First-principles data

Task: estimate the r²SCAN+rVV10 result for Cd2AsCl2 [No. 14].
Answer: net magnetization 0.00 μ_B/atom

Q: What does DFT (PBE) give for EuAgP [P63/mmc]?
A: The net magnetization is 2.33 μ_B/atom.

Task: estimate the DFT (PBE) result for Mo8P5 [No. 6].
Answer: net magnetization 0.00 μ_B/atom

Q: What does DFT (r2SCAN) give for YPt3Si2 [No. 191]?
A: The net magnetization is 0.00 μ_B/atom.

Task: estimate the DFT (r2SCAN) result for Y3Co8 [Im-3m].
Answer: net magnetization 1.08 μ_B/atom

Task: estimate the DFT (PBE) result for antifluorite Li2S [No. 225].
Answer: net magnetization 0.00 μ_B/atom

Q: What does r²SCAN+rVV10 give for α-SnS?
A: The net magnetization is 0.00 μ_B/atom.

Task: estimate the DFT (r2SCAN) result for LuZrRu6B [No. 216].
Answer: net magnetization 0.00 μ_B/atom